CsSiH3 (space group P21/m) was studied in r2SCAN, where its bulk modulus equals 11 GPa.

Within LDA, Co₂Zn₂Ge (space group #164) (uniaxial strain ∥ [112̄0]: -2.4%) (remark: without LO-TO splitting) is found to have a highest zone-center phonon frequency of 316 cm-1.

HfFe₅ (space group #216) was studied in PBEsol, where its net magnetic moment equals 1.67 μB/atom.

Mg₄NbS₄O (space group #8) was studied in HSE06, where its volume equals 16.0 Å³/atom.